Simulation summary

crystal	symmetry	functional	remark	calculated energy band gap [eV]
tetragonal Cu1 H2 Pt2	I4/mmm	r²SCAN	-	0.00
trigonal As2 Mg2 Zn1	P3m1	r2SCAN+rVV10	-	0.96
trigonal La1 O6 Pa2	P-3m1	HSE06	-	0.91
CuGa3As2Te2	P-4m2	HSE06	-	0.93
monoclinic Ni5 Pt7	C2/m	r²SCAN	-	0.00
monoclinic Ho1 Ru1 Si2	P21/m	r²SCAN	4f levels left out	0.00
YHfF7	P21	DD-RSH-CAM with spin-orbit coupling	-	13.56
orthorhombic Ca1 Pb3 Te4	Cmmm	HSE06 with spin-orbit coupling	-	0.29